Simulation summary

Formula  System  Theory  Remark  Result
monoclinic hafnia  Ta–N complex (Ta(Hf)–N(i)), charge +1, spin 1/2, about C1 symmetry, nucleus: O with 1 Ta at 2.00 Å and 2 Hf at 2.09 to 2.14 Å, 2.93 Å from the atom with the most spin  r2SCAN on HSE06 geometries  this charge is never the stable one; in a test radical the isotropic part was over 25% off the all-electron value  ¹⁷O hyperfine coupling (A_xx + A_yy + A_zz)/3 -5.48 MHz; uniaxial hyperfine constant b of the oxygen-17 nucleus (A∥ = a + 2b) -3.52 MHz
reaction Ru(C2H5)Cp(CO)2* + O* → Ru(cyclo[CCHCHCHCH])(C2H5)(CO)2* + OH* on Ru(0001) precovered with 5.0 O per nm²  in-plane cell area 1.59 nm²  harmonic transition-state theory on r2SCAN+rVV10//rev-vdW-DF2  the same calculation in rev-vdW-DF2 missed its lab check on clean surfaces' barriers; may be too fast, as any rise to the separated fragments isn't counted  base-10 logarithm of the per-site forward rate constant in s⁻¹ at 200 °C and unit coverages 3.0; base-10 logarithm of the per-site forward rate constant in s⁻¹ at 300 °C and unit coverages 4.6; base-10 logarithm of the per-site forward rate constant in s⁻¹ at 400 °C and unit coverages 5.8